## V_O with 2 added H near the a-SiO2/a-InGaZnO4 interface, 1.6 Å from interface 1 on the amorphous SiO2 side
HSE06 results
remark: one site in one model
net spin magnetic moment in charge state +1: 1 μB
largest atomic Hirshfeld spin population, on O, charge state +1: 0.52 μB

## extra O atom at the dangling bond of a Si atom bound to three C atoms near the interface of SiO2 on the (0001) and (000-1) faces of 4H-SiC, d = 0.8 Å into 4H-SiC, interface 1: SiO2/Si-face 4H-SiC(0001)
HSE06 results
remark: one site in one model; the passivant also bonds to other atoms
net spin magnetic moment in charge state -1: 0.00 μB
minimum bond length at the O atom (O–Si bond), charge state -1: 1.599 Å
IAO charge of the O atom, charge state -1: -0.91 e

## in-plane Mo_Te + V_Te pair in a suspended 2H-MoTe2 monolayer
HSE06 results
remark: the same atoms are lower as another defect; such sites, shapes and spins missed their lab check
spin magnetic moment per supercell, charge state +1: 1 μB

## near-interfacial V_O defect with one N atom added, a-Al2O3 on a-In3GaZn2O8, 0.4 Å from interface 1 on the amorphous Al2O3 side
HSE06 results
remark: one site in one model
net spin magnetic moment in charge state -1: 0.00 μB
minimum bond length at the N atom (N–Al bond), charge state -1: 1.83 Å
IAO charge of the N atom, charge state -1: -1.13 e

## an O vacancy near the interface of amorphous HfO2 on amorphous In2O3, 1.7 Å into the amorphous HfO2 from interface 2, at a site bonded to 3 Hf + 1 In
HSE06 results
remark: one site in one model
net spin magnetic moment in charge state +2: 0.00 μB
shortest distance between Hf atoms on opposite sides of the vacancy, charge state +2: 3.35 Å

## pristine free-standing hexagonal SiO2 bilayer with one H atom on it, where the atom lands
RPBE-D3(0) on r²SCAN+rVV10 geometries results
total spin magnetic moment: 1 μB

## vacant N site near the interface of Si3N4 on both polar faces of GaN, depth 6.0 Å in GaN, interface 2 = N-polar (000-1) GaN meeting Si3N4, 4 Ga nearest neighbours
HSE06 results
remark: one site in one model
net spin magnetic moment in charge state 0: 1 μB
shortest distance between Ga atoms on opposite sides of the vacancy, charge state 0: 2.84 Å
largest atomic Hirshfeld spin population, on Ga, charge state 0: 0.16 μB

## W_Ga + H near the interface of amorphous HfO2 on amorphous InGa3Zn2O8, 1.5 Å from interface 1 on the amorphous InGa3Zn2O8 side
HSE06 results
remark: one site in one model
net spin magnetic moment in charge state +2: 0.00 μB

## an O vacancy near the interface of amorphous ZrO2 on amorphous Al2O3, 1.8 Å into the amorphous ZrO2 from interface 1, at a site bonded to 4 Zr
HSE06 results
remark: one site in one model
net spin magnetic moment in charge state +2: 0.00 μB
shortest distance between Zr atoms on opposite sides of the vacancy, charge state +2: 3.27 Å

## interstitial O near the interface of amorphous HfO2 on amorphous InGaZn4O7, 2.8 Å into the amorphous InGaZn4O7 from interface 1, bonded to 1 In + 1 O + 1 Zn at charge +1, bonded to 1 Ga + 3 Zn at charge -2
HSE06 results
remark: one site in one model
net spin magnetic moment in charge state 0: 0.00 μB
nearest-neighbor distance of the O atom, to O, charge state 0: 1.44 Å
IAO charge of the O atom, charge state 0: -0.59 e

## an O vacancy near the interface of amorphous Al2O3 on amorphous InGa3Zn2O8, 1.9 Å into the amorphous Al2O3 from interface 2, at a site bonded to 2 Al
HSE06 results
remark: one site in one model
net spin magnetic moment in charge state 0: 0.00 μB
shortest distance between Al atoms on opposite sides of the vacancy, charge state 0: 5.02 Å

## an N vacancy near the interface of SiO2 on GaN(1-100), 0.6 Å into the GaN from interface 2, at a site bonded to 3 Ga + 1 Si
HSE06 results
remark: one site in one model; the defect moves or rebonds away from this site
net spin magnetic moment in charge state +3: 0.00 μB
shortest distance between Ga atoms on opposite sides of the vacancy, charge state +3: 3.07 Å

## •N≡Ga2Al center near the Si3N4 interface with polar Al0.25Ga0.75N surfaces, N-face Al0.25Ga0.75N(000-1)/Si3N4, interface no. 2, 1.0 Å on the Al0.25Ga0.75N side
HSE06 results
remark: one site in one model; the defect moves or rebonds away from this site
net spin magnetic moment in charge state +1: 0.00 μB
minimum bond length at the N atom (N–Si bond), charge state +1: 1.777 Å
IAO charge of the N atom, charge state +1: -0.95 e

## CH substituting for S in freestanding monolayer 2H-WS2
HSE06 results
remark: such sites, shapes and spins missed their lab check
spin magnetic moment per supercell, charge state 0: 1 μB
spin magnetic moment per supercell, charge state -1: 0.0 μB

## isolated Au adatom on an unsupported InSe monolayer
HSE06 results
remark: such sites, shapes and spins missed their lab check
spin magnetic moment per supercell, charge state +1: 0.0 μB
nearest-neighbour Au–Se distance in charge state +1: 2.39 Å
vertical height of Au above the outermost atomic layer of the monolayer, charge state +1: 0.49 Å
q_Bader(Au), charge state +1: -0.05 e
spin magnetic moment per supercell, charge state 0: 1 μB
nearest-neighbour Au–Se distance in charge state 0: 2.41 Å

## O vacancy near the amorphous Al2O3/amorphous InGaZnO4 interface, at a depth of 3.2 Å in amorphous Al2O3 from interface 1, 4-fold coordinated by Al
HSE06 results
remark: one site in one model
net spin magnetic moment in charge state 0: 0.00 μB
shortest distance between Al atoms on opposite sides of the vacancy, charge state 0: 2.68 Å

## substitutional P on the Se site in freestanding 1T-ZrSe2 monolayer
HSE06 results
remark: such sites, shapes and spins missed their lab check
spin magnetic moment per supercell, charge state +2: 1 μB
nearest-neighbour P–Se distance in charge state +2: 2.34 Å
q_Bader(P), charge state +2: -0.53 e
spin magnetic moment per supercell, charge state +1: 0.0 μB
nearest-neighbour P–Se distance in charge state +1: 2.40 Å
q_Bader(P), charge state +1: -0.79 e

## O vacancy near the amorphous HfO2/amorphous In3GaZn2O8 interface, 2.8 Å from interface 2 in a-In3GaZn2O8, coordinated by 3 In and 1 Zn
HSE06 results
remark: one site in one model
net spin magnetic moment in charge state +1: 1 μB
shortest distance between In atoms on opposite sides of the vacancy, charge state +1: 3.19 Å
largest atomic Hirshfeld spin population, on In, charge state +1: 0.25 μB

## a Si dangling bond (backed by three Si) with added F near the interface of Al2O3 on Si(001), 0.9 Å into the Si from interface 1, the upper (001) face of Si against Al2O3
HSE06 results
remark: one site in one model; the passivant also bonds to other atoms
net spin magnetic moment in charge state 0: 0.00 μB
minimum bond length at the F atom (F–Si bond), charge state 0: 1.665 Å
IAO charge of the F atom, charge state 0: -0.46 e

## V_O with 2 added H near the a-Al2O3/a-SiO2 interface, 2.1 Å from interface 1 on the amorphous Al2O3 side
HSE06 results
remark: one site in one model; the passivant doesn't stay bonded at the defect
net spin magnetic moment in charge state +4: 0.00 μB

## an O vacancy near the interface of Al2O3 on Al0.25Ga0.75N(0001), 0.8 Å into the amorphous Al2O3 from interface 1, the Ga face, (0001), of Al0.25Ga0.75N against Al2O3, at a site bonded to 2 Al + 1 Ga
HSE06 results
remark: one site in one model
net spin magnetic moment in charge state 0: 0.00 μB
closest Al···Ga approach across the vacancy at charge state 0: 2.61 Å

## regular Si-Si bond with added H and Cl near the interface of SiO2 on Si(001) (model 2), z = 1.9 Å into Si, with z = 0 at interface 1
HSE06 results
remark: one site in one model
net spin magnetic moment in charge state +1: 1 μB
largest atomic Hirshfeld spin population, on Si, charge state +1: 0.38 μB

## an As dangling bond (backed by two Ga and one In) with added F near the interface of Al2O3 on In0.5Ga0.5As(110), 0.6 Å into the In0.5Ga0.5As from interface 1, the upper (110) face of In0.5Ga0.5As against Al2O3
HSE06 results
remark: one site in one model; the passivant doesn't stay bonded at the defect; the defect moves or rebonds away from this site
net spin magnetic moment in charge state 0: 0.00 μB
minimum bond length at the F atom (F–Al bond), charge state 0: 1.739 Å
IAO charge of the F atom, charge state 0: -0.58 e

## oxygen vacancy (V_O) in the vicinity of the Si4O5N2/Si(001) interface, 0.6 Å into Si from interface 2, 2-fold Si-coordinated site
HSE06 results
remark: one site in one model
net spin magnetic moment in charge state 0: 0.00 μB
shortest distance between Si atoms on opposite sides of the vacancy, charge state 0: 2.38 Å

## C-doped puckered SnS monolayer, C on the S sublattice, free-standing
HSE06 results
remark: such sites, shapes and spins missed their lab check
spin magnetic moment per supercell, charge state +2: 0.0 μB
nearest-neighbour C–S distance in charge state +2: 1.83 Å
q_Bader(C), charge state +2: -0.81 e
spin magnetic moment per supercell, charge state +1: 1 μB
nearest-neighbour C–S distance in charge state +1: 1.77 Å
q_Bader(C), charge state +1: -1.08 e

## isolated O adatom on an unsupported 1T-SnS2 monolayer
HSE06 results
remark: the same atoms are lower as another defect; such sites, shapes and spins missed their lab check
spin magnetic moment per supercell, charge state +2: 0.0 μB
nearest-neighbour O–S distance in charge state +2: 1.54 Å
q_Bader(O), charge state +2: -1.29 e
spin magnetic moment per supercell, charge state +1: 1 μB
nearest-neighbour O–S distance in charge state +1: 1.54 Å
q_Bader(O), charge state +1: -1.30 e

## an O vacancy with added N near the interface of orthorhombic Hf0.5Zr0.5O2(100) on amorphous SiO2, 0.7 Å into the orthorhombic Hf0.5Zr0.5O2 from interface 1
HSE06 results
remark: one site in one model
net spin magnetic moment in charge state -1: 0.00 μB
minimum bond length at the N atom (N–Zr bond), charge state -1: 1.95 Å
IAO charge of the N atom, charge state -1: -0.86 e

## O vacancy near the interface of monoclinic HfO2(001) on amorphous SiO2, site 1.5 Å inside monoclinic HfO2, counted from interface 1, coordinated to 3 Hf
HSE06 results
remark: one site in one model
net spin magnetic moment in charge state +2: 0.00 μB
shortest distance between Hf atoms on opposite sides of the vacancy, charge state +2: 3.63 Å

## monolayer penta-PdS2 (free-standing) containing Ir_Pd
HSE06 results
remark: such sites, shapes and spins missed their lab check
spin magnetic moment per supercell, charge state +1: 0.0 μB
nearest-neighbour Ir–S distance in charge state +1: 2.16 Å
q_Bader(Ir), charge state +1: 0.46 e
spin magnetic moment per supercell, charge state 0: 1 μB
nearest-neighbour Ir–S distance in charge state 0: 2.24 Å
q_Bader(Ir), charge state 0: 0.43 e

## a Si vacancy near the interface of SiO2 on Si0.75Ge0.25(001) strained to Si, 0.6 Å into the Si0.75Ge0.25 from interface 2, at a site bonded to 2 O + 2 Si
HSE06 results
remark: one site in one model
net spin magnetic moment in charge state -2: 0.00 μB
closest O···Si approach across the vacancy at charge state -2: 1.64 Å

## O vacancy near the amorphous HfO2/amorphous InGaZnO4 interface, z = 6.4 Å into a-InGaZnO4 (z = 0 at interface 1), bonding neighbors: 1 Ga, 2 In, 1 Zn
HSE06 results
remark: one site in one model; the defect moves or rebonds away from this site
net spin magnetic moment in charge state +2: 0.00 μB
closest Ga···Zn approach across the vacancy at charge state +2: 3.12 Å

## (Nb_WV_Se) pair in suspended monolayer 2H-WSe2
HSE06 results
remark: such sites, shapes and spins missed their lab check
spin magnetic moment per supercell, charge state +1: 0.0 μB
nearest-neighbour Nb–Se distance in charge state +1: 2.54 Å
q_Bader(Nb), charge state +1: 1.37 e
spin magnetic moment per supercell, charge state 0: 1 μB
nearest-neighbour Nb–Se distance in charge state 0: 2.54 Å
q_Bader(Nb), charge state 0: 1.38 e